Calculated properties

gaseous Co(iPr-amd)2, name: bis(N,N'-diisopropylacetamidinato)cobalt / G0W0@ωB97X-D3(BJ)//ωB97X-D3(BJ) (remark: not checked against measurements) / binding energy of occupied level 37 (counted from the highest, with levels of like energy grouped): 16.0 eV / binding energy of occupied level 38 (counted from the highest, with levels of like energy grouped): 16.4 eV / binding energy of occupied level 39 (counted from the highest, with levels of like energy grouped): 17.1 eV / binding energy of occupied level 40 (counted from the highest, with levels of like energy grouped): 18.5 eV / binding energy of occupied level 41 (counted from the highest, with levels of like energy grouped): 19.8 eV / binding energy of occupied level 42 (counted from the highest, with levels of like energy grouped): 22.0 eV